Simulation summary

zincblende Si0.5Ge0.5 (F-43m, cubic), Si_{i}, an ordered alloy, charge +1, spin 1/2, about C1 symmetry, nucleus: Ge with 3 Si at 2.37 to 2.44 Å and 1 Ge at 2.49 Å, 3.5 Å from the atom with the most spin by HSE06 (remark: this charge is never the stable one; sensitive to the k-mesh) -> site spin magnetisation (Voronoi-cell integration) 0.114 electrons, l = 0 projected spin population in the atom's PAW sphere 0.007 electrons, atomic p spin population ρ_p (PAW sphere) 0.061 electrons, integrated d spin density inside the atomic PAW sphere 0.002 electrons
silicon (Si), V_{Si}–In_{Si} pair, charge -1, spin 1, about D3d symmetry, nucleus: In with 6 Si at 2.83 to 2.85 Å, part of the defect, 2.83 Å from the atom with the most spin by r2SCAN on HSE06 geometries -> site spin magnetisation (Voronoi-cell integration) -0.020 electrons
monoclinic HfO2 (P21/c), N on O's site, charge 0, spin 1/2, on the O site with 3 Hf at a mean 2.08 Å, about C1 symmetry, nucleus: Hf with 6 O at 2.04 to 2.23 Å and 1 N at 2.10 Å, 2.1 Å from the atom with the most spin by PBEsol on HSE06 geometries (remark: this charge is never the stable one) -> site spin magnetisation (Voronoi-cell integration) -0.001 electrons
β-silicon nitride (P6_3/m, hexagonal), V_{N}–P_{Si} pair, charge -1, spin 1/2, on the N site with 3 Si at a mean 1.74 Å, about C1 symmetry, nucleus: Si with 3 N at 1.78 to 1.83 Å, 2.82 Å from the atom with the most spin by DD-PBE0 on HSE06 geometries (remark: this charge is never the stable one) -> site spin magnetisation (Voronoi-cell integration) 0.198 electrons
4H-SiC (P63mc), Mg on Si's site, 4H polytype, charge +1, spin 3/2, on the quasi-cubic site of Si, about C3v symmetry, nucleus: Si with 4 C at 1.86 to 1.90 Å, 1.86 Å from the atom with the most spin, mean of 6 alike by r2SCAN on HSE06 geometries -> site spin magnetisation (Voronoi-cell integration) 0.003 electrons
alpha-quartz silica (P3_221, trigonal), P_{Si}–Ga_{Si} pair, charge -1, spin 1/2, about C1 symmetry, nucleus: P with 4 O at 1.54 to 1.70 Å, part of the defect and with the most spin by r2SCAN on HSE06 geometries (remark: this charge is never the stable one) -> site spin magnetisation (Voronoi-cell integration) 0.523 electrons